ωB97X-D3(BJ) run on saddle point for the gas-phase WH(CH3)5 + H2 → WH2(CH3)4 + CH4 protonolysis reaction, singlet path finished: r_W–C (breaking bond) = 2.34 Å, MBO of the breaking W–C bond = 0.75, H···H distance (breaking bond) = 0.93 Å, H-H Mayer bond order (breaking bond) = 0.43, forming W–H bond length = 1.83 Å, MBO of the forming W–H bond = 0.49